DFT results

- non-crystalline SiO₂ with 4.1 surface OH groups per square nanometer, reaction O-[C3H9Si]* + Co(iPr-amd)2 → O-Co(iPr-amd)* + [C3H9Si]iPr-amd (Co(iPr-amd)2 = bis(N,N'-diisopropylacetamidinato)cobalt) at a full inhibitor layer of (dimethylamino)trimethylsilane (bound by SiMe3(NMe2) + H* → SiC3H9* + C2H7N; 2.8 per nm²), 1.45 nm² slab cell, gas phase at 10 Pa: transition-state theory on HSE06-D3(BJ)//r²SCAN+rVV10 (remark: not checked against measurements; a higher saddle may lie on the way; from a constrained structure, not a true saddle; one patch of a glass that a learned potential made; the slab has a lower form; with estimated vibrations) log10(k/s⁻¹) from the adsorbed state at 250 °C -21.8
- non-crystalline HfO₂ with 6.7 surface OH groups per square nanometer, reaction HfCl4 → HfCl3* + Cl* at a full inhibitor layer of isopropanol (bound by iPrOH + OH* → C3H7O* + H2O; 5.0 per nm²), 1.19 nm² slab cell, gas phase at 10 Pa: transition-state theory on HSE06-D3(BJ)//r²SCAN+rVV10 (remark: not checked against measurements; from a constrained structure, not a true saddle; one patch of a glass that a learned potential made; with estimated vibrations) log10(k/s⁻¹) from the adsorbed state at 250 °C -0.8
- clean (0001) facet of Ru, reaction Ru(acac)2(CO)2 → Ru(acac)(CO)2* + acac* (Ru(acac)2(CO)2 = bis(acetylacetonato)dicarbonylruthenium) at a full inhibitor layer of butanethiol (bound by BuSH → C4H9S* + ½ H2; 5.7 per nm²), less one molecule per cell,, 1.57 nm² slab cell, gas phase at 10 Pa: transition-state theory on optB88-vdW//r²SCAN+rVV10 (remark: not checked against measurements; from a constrained structure, not a true saddle; with estimated vibrations) log10(k/s⁻¹) from the adsorbed state at 250 °C -30.4
- clean (110) facet of W, reaction HfCp(OMe)3 → C8H13HfO3* + H* (by C-H scission; HfCp(OMe)3 = (cyclopentadienyl)trimethoxohafnium) at a full inhibitor layer of acetic acid (bound by AcOH → C2H3O2* + ½ H2; 7.4 per nm²), less one molecule per cell,, 1.48 nm² slab cell, gas phase at 10 Pa: transition-state theory on r²SCAN+rVV10 (remark: not checked against measurements; with estimated vibrations) log10(k/s⁻¹) from the adsorbed state at 250 °C -7.1
- TiN(111), with a full layer of O in the places of the next N, and H on one O in three, carrying the product of O-H* + Ru(tmm)(CO)3 → O-Ru(CO)3(tmm·H)*, reaction Ru(CO)3(tmm·H)* + H2 → RuH(CO)3(tmm·H)* + H* (with that H on an atom that held the fragment), 0.93 nm² cell, gas at 10 Pa: transition-state theory on rev-vdW-DF2//r²SCAN+rVV10 (remark: not checked against measurements; from a constrained structure, not a true saddle; the precursor's own reaction is doubtful; the reference surface relaxed to a lower form; with estimated vibrations) log10(k/s⁻¹) from the adsorbed state at 250 °C 7.3
- clean (111) facet of Cu, reaction [CH3O3S]* + Hf(NMe2)4 → NMe2* + [CH3O3S]Hf(NMe2)3* (Hf(NMe2)4 = tetrakis(dimethylamido)hafnium) at a full inhibitor layer of methanesulfonic acid (bound by MeSO3H → CH3SO3* + ½ H2; 5.4 per nm²), 1.48 nm² slab cell, gas phase at 10 Pa: transition-state theory on rev-vdW-DF2//r²SCAN+rVV10 (remark: not checked against measurements; a lower path may exist; an inhibitor lifts off the surface, over an unknown barrier; from a constrained structure, not a true saddle; includes a rearrangement of the surface; other bonds change too; the reference layer relaxed to a lower form; the top may be a constrained point on the way into the layer; with estimated vibrations) log10(k/s⁻¹) from the adsorbed state at 250 °C 2.2
- a-Si₃N₄ with 4.3 NH₂/nm² and 4.3 NH/nm², reaction [C6H5O]* + Ru(EtCp)2 → EtCp* + [C6H5O]Ru(EtCp) (Ru(EtCp)2 = bis(ethylcyclopentadienyl)ruthenium) at a full inhibitor layer of phenol (bound by phenol → C6H5O* + H*; 1.7 per nm²), 1.16 nm² slab cell, gas phase at 10 Pa: transition-state theory on ωB97M-V//r²SCAN+rVV10 (remark: not checked against measurements; from a constrained structure, not a true saddle; its edge-sharing tetrahedra may be unusually reactive; one patch of a glass that a learned potential made; the slab has a lower form; with estimated vibrations) log10(k/s⁻¹) from the adsorbed state at 250 °C -43.7
- clean (0001) facet of Co, reaction Hf(NMe2)4 → C8H23HfN4* + H* (by C-H scission; Hf(NMe2)4 = tetrakis(dimethylamido)hafnium) at a full inhibitor layer of butylphosphonic acid (bound by BuPO3H2 → PC4H10O3* + ½ H2; 5.4 per nm²), less one molecule per cell,, 1.47 nm² slab cell, gas phase at 10 Pa: transition-state theory on optB88-vdW//r²SCAN+rVV10 (remark: not checked against measurements; from a constrained structure, not a true saddle; with estimated vibrations) log10(k/s⁻¹) from the adsorbed state at 250 °C -32.1
- Si₀.₅Ge₀.₅(100) whose mixed Si-Ge dimers bear OH on Si and H on Ge, on alternating sides of the row, reaction Ge-H* + MoOCl4 → Ge-MoOCl3* + HCl, 1.22 nm² slab cell, gas phase at 10 Pa: transition-state theory on optB88-vdW//r²SCAN+rVV10 (remark: r2SCAN+rVV10 missed its lab check on sticking probabilities; an electron probably moves on adsorption; one random arrangement of the alloy; with estimated vibrations) log10(k/s⁻¹) from the adsorbed state at 250 °C 3.7